Calculated properties

Tersoff (force field) predicts that Si3Ge (P-4m2) has a ΔE_mix vs. Fd-3m Ge and Fd-3m Si of 5.782 meV per atom.
PBEsol gives ordered Si₀.₃₇₅Ge₀.₆₂₅ (P-43m) (remark: doubtful) a ΔE_mix vs. Fd-3m Ge and Fd-3m Si of 12.77 meV per atom.
LDA predicts that Si5Ge3 (P-43m) (remark: doubtful: it includes the strain energy of another functional's geometry) has a ΔE_mix vs. Fd-3m Ge and Fd-3m Si of 8.845 meV per atom.